Computed values

r2SCAN+rVV10 predicts that an SnS-type monolayer of SnSe (at +2% strain along the zigzag axis with the other axis held, uniform polarization reversal at fixed lattice) (remark: not checked against measurements) has an energy barrier ΔE for ferroelectric switching of 61.11 meV per 4-atom cell.